Simulation summary

r²SCAN run on Sr2CaMgSn2 (space group P-4m2), temperature: 600, doping: 20 finished: n-type Nv*K* at 600 K and a carrier density of 10²⁰ cm⁻³ = 2.4, peak σS² along the most favorable axis relative to σS² along the least favorable axis at equal n-type doping (600 K) = 1.1, complexity factor (p-type, 10²⁰ carriers/cm³, 600 K) = 1.4, p-type power factor anisotropy at 600 K (best-axis peak over worst-axis value at the same doping) = 33.3, two-signed Seebeck coefficient at 600 K = 130 μV K⁻¹